DFT-r2SCAN run on NbRuCo, (11-20) film, about 8 Å thick finished: work function φ = 4.69 eV
DFT-r2SCAN run on PtAu (#65) finished: formation energy = 0.03 eV/atom
DFT-HSE06 run on Sc5SnBi4 (I4/m) (remark: doubtful: it includes the strain energy of another functional's geometry) finished: formation energy = -0.78 eV/atom
DFT-r2SCAN run on AgCu2AsS4 (#42) finished: volume = 19.4 A^3/atom